Calculated properties

crystal	symmetry	functional	remark	result
Mn2C	Pnnm, #58	HSE06 hybrid DFT	doubtful; without LO-TO splitting	maximum zone-center phonon frequency (no LO-TO splitting) 664 1/cm
KNbSe3	Amm2	DFT (PBEsol)	-	mass per unit volume 4.650 g cm⁻³; average distance from each atom to its closest neighbor 2.609 angstrom; a 4.832 angstrom; lattice parameter b 7.220 angstrom; lattice parameter c 7.552 angstrom; mean distance between the Se site and its first-shell neighbors 2.463 angstrom